Q: What does PBEsol on HSE06 geometries give for Ni on Ti's site in rutile TiO2 [P42/mnm] (charge +1, spin 1/2, about C1 symmetry, nucleus: Ti with 6 O at 1.82 to 2.24 Å, 2.24 Å from the atom with the most spin) (remark: not checked against measurements; this charge is never the stable one; the ground state is unsure)?
A: The nuclear quadrupole coupling constant C_Q of ⁴⁷Ti is 15.0 MHz.

Q: What does transition-state theory with Eckart tunneling on PBE0-D3(BJ)//ωB97X-D3(BJ) give for the gas-phase abstraction AlF3 + GeH3 → AlF2 + GeH3F (remark: in ωB97M-V at 300 °C it's limited by the products' separation, so only an upper bound)?
A: The log₁₀ of the second-order rate constant (cm³ molecule⁻¹ s⁻¹) in the infinite-pressure limit at 100 °C is -23.6, the log₁₀ of the second-order rate constant (cm³ molecule⁻¹ s⁻¹) in the infinite-pressure limit at 200 °C is -20.5, the log₁₀ of the second-order rate constant (cm³ molecule⁻¹ s⁻¹) in the infinite-pressure limit at 300 °C is -18.5 and the log₁₀ of the second-order rate constant (cm³ molecule⁻¹ s⁻¹) in the infinite-pressure limit at 400 °C is -17.1.

Task: estimate the r2SCAN on HSE06 geometries result for the Cl_C-Sc_Si associate in 4H-SiC (4H polytype, charge +1, spin 1/2, on the quasi-cubic site of C and the quasi-cubic site of Si, about Cs symmetry, nucleus: C with 4 Si at 1.87 to 1.89 Å, 3.1 Å from the atom with the most spin) (remark: in a test radical the isotropic part was over 25% off the all-electron value).
Answer: ¹³C isotropic hyperfine parameter a_iso 33.2 MHz and anisotropic ¹³C HFC A_aniso (A∥ = A_iso + 2A_aniso) 1.63 MHz

Task: estimate the ωB97M-V/SMD//B3LYP-D4 result for the aqueous cleavage of the Si-C bond of SiF3-CH3 (a cluster model of a low-k organosilicate) by water (1 further explicit water, in pure water, associative path) (remark: this method missed its lab check).
Answer: relative electronic energy of the adduct intermediate (separated reactants set to zero) -13.7 kJ/mol and electronic energy of TS2 (Si–C bond cleavage and 2 H transfers) relative to separated reactants 119.9 kJ/mol

Q: What does r2SCAN give for the 12 Ga atoms in a-Ga-Zn-O (cation ratio Ga:Zn = 1:5) (defect-free, quenched sample 3) (remark: not checked against measurements; a learned potential made the glass)?
A: The site-averaged Ga 1s binding energy shift ΔE_B neglecting final-state effects for the 11 atoms with a first coordination shell of 4 O, relative to the overall Ga average is -0.01 eV.

Task: estimate the one-shot HSE06 on r2SCAN+rVV10 orbitals and geometries result for a free-standing (110) film of 6 cation layers cut from tetragonal (P42/nmc) Hf0.5Zr0.5O2 (indexed on a 3.6 × 3.6 × 5.2 Å cell, Hf and Zr in alternate planes, with 1 × (3 O replaced by 2 N) on each face per 26 Å² cell) (remark: not checked against measurements; it may have no barrier to the lower form; only metastable; the k-mesh can miss a band edge).
Answer: ionization energy of the surface with the lower vacuum level 5.85 eV, higher-vacuum-level-side electron affinity 4.05 eV, E_EA on the low-vacuum-level side of the slab 2.41 eV and theoretical electronic band gap (counting any surface states) 3.45 eV

Q: What does harmonic transition-state theory on RPBE//rev-vdW-DF2 give for the reaction HCOOH* → HCO* + OH* on Ru(10-15) precovered with 2.4 Me-amd per nm² (1.69 nm² cell, Me-amd: N,N'-dimethylacetamidinate) (remark: an adsorbed state may be short-lived)?
A: The lg(k_rev/s⁻¹) at 300 °C, site-normalised, unit coverages is 6.2.

Q: What does r2SCAN give for the B_Mg-Na_Mg associate in MgO (charge -1, Cs symmetry, local vibrational mode: the highest of 3) (remark: its lab check passed, but had no case like this)?
A: The change in harmonic wavenumber when the defect's boron-11 atom is replaced by boron-10 is 24.8 cm⁻¹.

Q: What does r2SCAN on HSE06 geometries give for the Li_Zn-V_Zn associate in ZnO (charge -1, spin 1, about C1 symmetry, nucleus: O with 2 Zn at 1.97 Å and 1 Li at 1.99 Å, with the most spin) (remark: in a test radical the isotropic part was over 25% off the all-electron value)?
A: The ¹⁷O isotropic hyperfine coupling constant is -48.7 MHz and the ¹⁷O anisotropic HFCC A_aniso (A∥ = A_iso + 2A_aniso) is -58.4 MHz.

Q: What does TASK give for an O vacancy near the interface of an amorphous SiO2 layer on a MoS2 monolayer (7.3 Å into the amorphous SiO2 from interface 2, at a site bonded to 2 Si) (remark: one site in one model; not converged with the cell's size; the same calculation in HSE06 missed its lab check)?
A: The effective Hubbard correlation energy U of the defect at charge +1 is -2.38 eV.

Q: What does r2SCAN give for the point defect Br_i in MoN [Pnma] (Br takes a site of N and pushes that atom out, under 1 bar of Br2, if no compound forms) (remark: not checked against measurements; the defect's cell may have distorted, which slightly raises its energy; the small cell strains the interstitial, raising its energy)?
A: The log10 of the bromine solubility (atoms per host atom) at 100 °C is -113.0, the log10 of the bromine solubility (atoms per host atom) at 400 °C is -65.0 and the log10 of the bromine solubility (atoms per host atom) at 800 °C is -42.6.

Task: estimate the r2SCAN+rVV10//rev-vdW-DF2 result for the reaction AlH(CH3)2* → AlH(CH3)* + CH3* on Al/Sc-terminated Al3Sc(111) precovered with 8.6 Cl per nm² (1.16 nm² cell) (remark: the same calculation in rev-vdW-DF2 missed its lab check on clean surfaces' barriers; it binds differently on the clean surface).
Answer: transition-state destabilisation relative to the clean surface, both energies referenced to the gas (positive = less stable) 1.00 eV